Simulation summary

According to r2SCAN+rVV10, an Al atom (bonded to 3 Cl, and to 3 Cu of the surface) of intact adsorbed Al2Cl6 on bare Cu(111) (coverage 1.14 per nm²) (remark: partly dissociated, with a bond stretched by over 18%; at best metastable, as a reacted form is lower) has a shortest Al–Cl bond length of 2.18 Å, a d_max(Al–Cl) of 2.34 Å, a length of the shortest bond from aluminum to surface copper of 2.50 Å, a longest Al–Cu(surf) bond length of 2.62 Å and a vertical offset Δz from the highest non-H atom of the pre-adsorption surface of 2.1 Å.